Simulation summary

Pb2UTeO8 (P21/c)
functional: r2SCAN + spin-orbit coupling
VB spin splitting: 0.00 meV
valence-band spin-splitting strength α_v: 0.00 eV Å
conduction band spin-splitting energy: 0.00 meV
linear spin-splitting coefficient of the conduction band: 0.00 eV Å

CsPb2VBr8 (P-1)
functional: r2SCAN+U+rVV10 shifted to the HSE06 gap
calculated absorption onset relative to the band gap: 0.19 eV
threshold energy for direct absorption of 10 per micrometer: 4.46 eV
linear absorption coefficient (direct transitions, 589 nm): 0.00 per μm
limiting efficiency of a 0.5-micrometre-thick solar cell based on the direct absorption spectrum: 9.0 %